compound; symmetry; theory; result
CaMgPt; P-62m; r2SCAN meta-GGA; "absorptive part of the interband relative permittivity at 3 eV 6.8; absorptive part of the interband relative permittivity at 5 eV 4.4"
YZr2Pt9; No. 123; r2SCAN meta-GGA; "absorptive part of the interband relative permittivity at 3 eV 29; absorptive part of the interband relative permittivity at 5 eV 11"
Pd2ZnAl8; No. 12; r2SCAN meta-GGA; "absorptive part of the interband relative permittivity at 3 eV 20; absorptive part of the interband relative permittivity at 5 eV 4.8"
antimony telluride; No. 43; r2SCAN+rVV10; "absorptive part of the interband relative permittivity at 3 eV 16; absorptive part of the interband relative permittivity at 5 eV 3.9"
Ti3RhN; No. 63; r2SCAN meta-GGA; "absorptive part of the interband relative permittivity at 0.5 eV 63; absorptive part of the interband relative permittivity at 0.75 eV 57; absorptive part of the interband relative permittivity at 1 eV 45; absorptive part of the interband relative permittivity at 1.25 eV 40; absorptive part of the interband relative permittivity at 1.5 eV 29; absorptive part of the interband relative permittivity at 2 eV 24"
KRhPaS3; Cmcm; r2SCAN meta-GGA; "absorptive part of the interband relative permittivity at 0.5 eV 0.71; absorptive part of the interband relative permittivity at 0.75 eV 3.3; absorptive part of the interband relative permittivity at 1 eV 6.6; absorptive part of the interband relative permittivity at 1.25 eV 8.7; absorptive part of the interband relative permittivity at 1.5 eV 6.4; absorptive part of the interband relative permittivity at 2 eV 6.7"
YRh2Ir3; P6/mmm; r2SCAN meta-GGA; "absorptive part of the interband relative permittivity at 3 eV 15; absorptive part of the interband relative permittivity at 5 eV 7.5"
WNi9Ge2; No. 123; r2SCAN meta-GGA; "absorptive part of the interband relative permittivity at 0.5 eV 40; absorptive part of the interband relative permittivity at 0.75 eV 49; absorptive part of the interband relative permittivity at 1 eV 51; absorptive part of the interband relative permittivity at 1.25 eV 54; absorptive part of the interband relative permittivity at 1.5 eV 53; absorptive part of the interband relative permittivity at 2 eV 27"